Compound  Symmetry  Case  Functional  Electron affinity [eV]
Ag2CdSiSSe3  #8  (010) facet, film thickness 8.2 Å  HSE06  4.2